First-principles data

1. aluminum phosphate (AlPO4) [#82]: r2SCAN+rVV10 formation enthalpy -2.9 eV atom⁻¹; vs expt.: AlPO4 (phase not stated): formation enthalpy -1733.8 kJ/mol (single crystal, 298 K)
2. Ga2Se3 [I41md]: r2SCANh total (electronic + ionic) dielectric constant 8
3. orthorhombic zinc tin nitride [#33]: G0W0@r2SCAN, before the exciton theoretical fundamental gap from G0W0 without electron–hole interaction 1.26 eV
4. Mg2Pt [#140], (110) face: DFT (r2SCAN) work function Φ 3.5 eV
5. CaCoGe2O6 [#15]: r2SCAN+U modulus of elasticity in shear 51 GPa, Young's modulus E 133 GPa
6. lanthanum borate (LaBO3) [#62]: HSE06+D3 magnetization M 0.0 μ_B/atom
7. InPS4 [#82]: B3LYP magnetization M 0.0 μ_B/atom
8. LiNb13O33 [C2/m]: r2SCANh, of the electrons alone, at long wavelengths n_max − n_min 0.113, optical refractive index 2.143
9. Sr2Ca(BO3)2 [#15], (310) face: DFT (r2SCAN) surface energy σ 0.9 J m⁻²
10. pyrochlore Er2Pt2O7: hybrid DFT (HSE06) (remark: 4f levels left out) theoretical energy band gap 3.2 eV
11. Ti5Os [#65]: DFT (r2SCAN) principal plasma energy ratio ħω_p,mid/ħω_p,max 0.74, solar absorption efficiency of a flat surface 43 %, visible light transmittance of a film 10 nm thick 18 %, Q_LSP (−ε′/ε″) at 633 nm 0.00, optical reflectance for 633 nm light 53 %, ΔR between polarizations at 633 nm 5 points
12. Ti2VO5 [#15], gap: HSE06, wavelength: 193, period: 100, width: 30, height: 200: Meep, on r2SCAN+U with the gap of HSE06 extinction ratio of the wire-grid polariser at a wavelength of 193 nm 54.5 dB, WGP transmittance at 193 nm 19 %
13. ZnSn3Nb2O9 [Cm]: DFT (r2SCAN) formation enthalpy -2.1 eV atom⁻¹
14. La6WO12 [R-3], (0001) surface: r2SCAN+rVV10 ionisation energy 5.5 eV
15. LaRhGa2 [#63]: DFT (r2SCAN) crystallographic density D_x 7.88 g/cm3, formation energy with respect to competing phases 56 meV/atom, cohesive energy per atom 4.58 eV atom⁻¹, density of states at the Fermi energy 0.51 per eV per atom
16. orthorhombic perovskite lanthanum scandate: DFT (r2SCAN) a-axis lattice thermal conductivity at 300 K (r2SCAN, phonon BTE) 4.74 W m⁻¹ K⁻¹, κ_ph(300 K) parallel to b from the Peierls–Boltzmann equation at the r²SCAN level 5.22 W m⁻¹ K⁻¹, c-axis lattice thermal conductivity at 300 K from the Boltzmann transport equation with r2SCAN 5.53 W m⁻¹ K⁻¹, phonon MFP at 50% of cumulative κ_L at 300 K from the Boltzmann transport equation with r2SCAN 72.5 nm, Tr(κ_L)/3 of the isotopically pure material at 300 K (BTE, r2SCAN functional) 5.17 W m⁻¹ K⁻¹, Γ_4ph/Γ_total of heat-carrying phonons at 300 K (r2SCAN, BTE) 7.5 %
17. RbPbAsO4 [#62]: Meep, on r2SCAN+rVV10 with the gap of HSE06 efficiency η of a metalens zone (λ = 365 nm) 52.4 %
18. CuMnO2 [C2/m]: Meep, on r2SCAN+U with the gap of HSE06 extinction ratio of the wire-grid polariser at a wavelength of 365 nm 7.7 dB, WGP transmittance at 365 nm 81 %
19. Al6C3N2 [#166], temperature: 300, grain: 20: DFT (r2SCAN) r2SCAN-BTE phonon thermal conductivity at 300 K, maximised over all directions 25.17 W m⁻¹ K⁻¹, Tr(κ_L)/3 of the isotopically pure material at 300 K (BTE, r2SCAN functional) 24.25 W m⁻¹ K⁻¹, Γ_4ph/Γ_total of heat-carrying phonons at 300 K (r2SCAN, BTE) 6.9 %, phonon MFP at 50% of cumulative κ_L at 300 K from the Boltzmann transport equation with r2SCAN 36.3 nm, a-axis lattice thermal conductivity at 300 K (r2SCAN, phonon BTE) 25.17 W m⁻¹ K⁻¹, κ_ph(300 K) parallel to b from the Peierls–Boltzmann equation at the r²SCAN level 25.17 W m⁻¹ K⁻¹
20. Ba3Fe2TeO9 [#186]: Meep, on r2SCAN+U with the gap of HSE06 extinction ratio of the wire-grid polariser at a wavelength of 248 nm 17.3 dB, WGP transmittance at 248 nm 57 %
21. zincite (zinc oxide): a fit to the RPA's screening (on r2SCAN's bands) screening parameter μ 1.39 Å⁻¹
22. cadmium hydroxybromide (Cd(OH)Br) [#186]: HSE06+D3 magnetization M 0.0 μ_B/atom
23. Ag2CdSiSeS3 [#7]: HSE06 with spin-orbit coupling theoretical energy band gap 2.4 eV
24. columbite-type nickel metavanadate, (111) face: r2SCAN+U surface energy σ 0.8 J m⁻²
25. CdZnPb2As4 [#82]: Boltzmann equation in r2SCAN+rVV10 r2SCAN BTE coherent share of κ_lat at 300 K 0.77 %, average relative linewidth ⟨Γ/ω⟩ at 300 K from the r2SCAN phonon Boltzmann equation 1.00 %
26. CoPdP [P4/nmm]: DFT (r2SCAN) r2SCAN resistivity of a square wire of width 8 nm at 300 K, including any spin-orbit correction 63.1 uOhm cm, Drude relaxation time at 300 K (r2SCAN, with any spin-orbit correction) 31.9 fs, ρ_ph(77 K) from Ziman's formula (r2SCAN, with any SOC correction) 3.80 uOhm cm, plasma frequency (r2SCAN, with any SOC correction) 2.52 eV, phonon-limited TCR at 300 K (r2SCAN, including any SOC correction) 0.372 % per K, electrical resistivity anisotropy ratio (max/min) 1.17
27. ScRhSi2 [#62]: DFT (r2SCAN) crystallographic density D_x 5.61 g/cm3, formation energy with respect to competing phases -33 meV/atom, cohesive energy per atom 5.65 eV atom⁻¹, density of states at the Fermi energy 0.17 per eV per atom; vs expt.: density 5.62 g/cm³ (ordered YZn3 type, from lattice constants, X-ray diffraction)
28. Sr8Bi10O27 [#148]: DFT (r2SCAN) cell volume per atom 16 A^3/atom
29. InGaSeS2 [Cmc21]: hybrid DFT (HSE06) theoretical energy band gap 2.4 eV
30. TiZn2Al [#123]: DFT (r2SCAN) formation enthalpy -0.4 eV atom⁻¹
31. ZnSc2Se4 [Fd-3m], (100) surface: DFT (r2SCAN) surface energy σ 0.6 J m⁻²
32. YScZn [#129]: DFT-PBEsol crystallographic density D_x 4.91 g/cm3, formation energy with respect to competing phases 42 meV/atom, density of states at the Fermi energy 1.14 per eV per atom